DFT results

At the PBEsol+D3(BJ) level, Bi at the Ge position (BiGe) in beta-Ge₃N₄ (1 in 12) (remark: doubtful: it includes the strain energy of another functional's geometry) shows a substitution energy of 4.52 eV.

According to DFT (PBE), a 2D slab of ordered PtPdSe₂Te₁.₅S₀.₅ (remark: doubtful) has a mean electron mass of 0.89 electron masses.

At the DFT-LDA level, Se at the Te position (SeTe) in maslovite (BiPtTe) (1 in 8) shows a density of states within about 0.4 eV of the Fermi level of 0.450 states/eV per atom.

At the MS2 level, the (0001) surface of α-Ti (space group P6₃/mmc) (9.2 Å film) shows a density of states within about 0.2 eV of the Fermi level of 1.559 states/eV per atom.

According to MS2, the (112̄0) surface of trigonal BAlN₂ (space group P3m1) (8.6 Å film) has a computed band gap of 2.92 eV.

According to DFT (PBE), the (112̄0) surface of trigonal ordered Sn₀.₅Si₀.₅C (space group P3m1) (6.7 Å film) has a computed band gap of 0.64 eV.

According to rVV10, Sb at the Te position (SbTe) in tetragonal Ti₂CTe₂ (space group I4/mmm) (1 in 10) has a substitution energy of 0.80 eV.

According to r2SCAN meta-GGA, a neutral Si vacancy defect (VSi) (next to 1 Mo, 5 Si, 3 Ta and 1 W) in orthorhombic MoWTaSi₆ (space group Fmm2) (27-atom cell) has a mean outward shift of the defect site's first shell of neighbours of 0.010 Å and a largest shift of a host atom of 0.073 Å.